Calculated properties

(001)-oriented monoclinic O<sub>4</sub>TiW surface (P2<sub>1</sub>), 10.1 Å thick layer by r2SCAN → conduction band minimum below the vacuum level 5.8 eV
indium(III) nitride (InN), (10-10)-oriented surface, 9.2 Å thick layer by PBEsol → conduction band minimum below the vacuum level 4.8 eV [experimental value: InN (P63mc): electron affinity = 5.8 eV]
Co<sub>4</sub>Ge<sub>6</sub>Sr, film with its surfaces parallel to the (001) planes, ca. 8 Å thick, in the ordered crystal's own setting, outermost Ge sites occupied by Si by vdW-DF-cx → conduction band minimum below the vacuum level 4.3 eV
YScCS (R3m), (11-20) surface, 3.6 Å film by HSE06 → conduction band minimum below the vacuum level 1.9 eV
indium(III) phosphide (InP), film with its surfaces parallel to the (110) planes, ~10 Å thick, outermost P replaced by Sb by r2SCAN+rVV10 → conduction band minimum below the vacuum level 4.0 eV
(010)-oriented monoclinic BiOsSe surface (P2<sub>1</sub>/c), 6.4 Å thick layer by TPSS → conduction band minimum below the vacuum level 4.3 eV
(11-20)-oriented rhombohedral ILi<sub>2</sub>O<sub>6</sub>Y surface (R-3), 5.1 Å thick layer by PBEsol → conduction band minimum below the vacuum level 5.1 eV
(11-20)-oriented trigonal La<sub>2</sub>PPt<sub>2</sub>Sb surface (P3m1), 8.8 Å thick layer by HSE06 (remark: doubtful: this k-mesh is coarse for a metal) → conduction band minimum below the vacuum level 3.5 eV
monoclinic MoSSe<sub>3</sub>W (Pm), nanosheet, 2L by r2SCAN (remark: doubtful) → conduction band minimum below the vacuum level 4.4 eV
(11-20)-oriented trigonal Pb<sub>2</sub>SeSnTe<sub>2</sub> surface (P3m1), 11.1 Å thick layer by HSE06 → conduction band minimum below the vacuum level 3.8 eV
orthorhombic ClI<sub>2</sub>InPb (Cmcm), nanosheet, 2L by SOGGA → conduction band minimum below the vacuum level 3.2 eV
rhombohedral cadmium(II) iodide (CdI<sub>2</sub>) (R-3m), nanosheet, thickness 1 layer by HISS → conduction band minimum below the vacuum level 3.5 eV
monoclinic HfPt<sub>4</sub>S<sub>4</sub>Se<sub>6</sub> (Cm), nanosheet, thickness 1 layer by r2SCAN+D3(BJ)-ATM+SOC → conduction band minimum below the vacuum level 4.7 eV
InGaAsSb (P2221), (110) surface, 17.3 Å film by HSE06 → conduction band minimum below the vacuum level 4.0 eV
(010)-oriented monoclinic O<sub>5</sub>Sc<sub>2</sub>Sr<sub>2</sub> surface (C2/m), 8.2 Å thick layer by r2SCAN+rVV10 → conduction band minimum below the vacuum level 1.1 eV
Fr2Na3Br5 (C2/m), (100) surface, 13.2 Å film by HSE06 → conduction band minimum below the vacuum level 1.6 eV
(100)-oriented triclinic HgS<sub>2</sub>Tl<sub>4</sub> surface (P-1), 7.8 Å thick layer by PBEsol → conduction band minimum below the vacuum level 3.6 eV
(100)-oriented tetragonal LaOPZn surface (P4/nmm), 8.0 Å thick layer by r2SCAN → conduction band minimum below the vacuum level 2.4 eV
(010)-oriented orthorhombic BaCu<sub>2</sub>Te<sub>2</sub> surface (Pnma), 4.4 Å thick layer by PBEsol → conduction band minimum below the vacuum level 2.7 eV
(11-20)-oriented rhombohedral SSe<sub>3</sub>TeZn<sub>5</sub> surface (R3m), 6.0 Å thick layer by GAM → conduction band minimum below the vacuum level 3.6 eV
tungsten(VI) dichloride dioxide (WO<sub>2</sub>Cl<sub>2</sub>), S incorporated on the Cl sublattice (SCl) in a sheet, 25% S doping by HSE06 (remark: doubtful) → conduction band minimum below the vacuum level 6.7 eV
Cs2TlCl5 (I4mm), (100) surface, 15.4 Å film by HSE06 → conduction band minimum below the vacuum level 4.4 eV
orthorhombic lead(IV) sulfide (PbS<sub>2</sub>) (Pnnm), (001)-oriented surface, 10.9 Å thick layer by MS2 → conduction band minimum below the vacuum level 3.8 eV
Mg2GeSiO6 (P21/c), (010) surface, 10.1 Å film by PBEsol+D3(BJ) → conduction band minimum below the vacuum level 3.4 eV
cubic beryllia (BeO) (F-43m), (110)-oriented surface, 10.8 Å thick layer by r2SCAN → conduction band minimum below the vacuum level 1.0 eV [experimental value: BeO (P63mc): electron affinity = 1.5 eV]
(100)-oriented orthorhombic SeTe surface (P2<sub>1</sub>2<sub>1</sub>2<sub>1</sub>), 9.5 Å thick layer by PBEsol → conduction band minimum below the vacuum level 4.6 eV
(100)-oriented orthorhombic Ba<sub>2</sub>BiHgSb surface (Cmc2<sub>1</sub>), 7.4 Å thick layer by HISS → conduction band minimum below the vacuum level 2.7 eV
BaSrTe2 (R3m), (11-20) surface, 7.0 Å film by r2SCAN → conduction band minimum below the vacuum level 2.1 eV
trigonal scandium sesquisulfide (Sc<sub>2</sub>S<sub>3</sub>) (P-3m1), nanosheet, thickness 1 layer by r2SCAN+D3(BJ) → conduction band minimum below the vacuum level 5.0 eV
(11-20)-oriented trigonal AtCoO<sub>6</sub>Pb surface (P312), 5.2 Å thick layer by SOGGA → conduction band minimum below the vacuum level 5.3 eV
(100)-oriented orthorhombic CdSeTe<sub>4</sub>Zn<sub>4</sub> surface (Imm2), 4.3 Å thick layer by BEEF-vdW → conduction band minimum below the vacuum level 3.5 eV
Ti3Se4 (C2/m), (010) surface, 5.2 Å film by HSE06 (remark: doubtful) → conduction band minimum below the vacuum level 4.5 eV